Simulation summary

Calculations on an O atom (bonded to 1 In and 2 Ga at 1.85 to 2.15 Å) in amorphous InGaZnO4 with a low mass density of 5.53 g cm⁻³ (defect-free, melt-quenched sample 3) with DFT (r2SCAN) (remark: such values missed their lab check; a learned potential made the glass) yield an oxygen-17 quadrupolar coupling C_Q of 5.47 MHz and a ηQ of 0.42.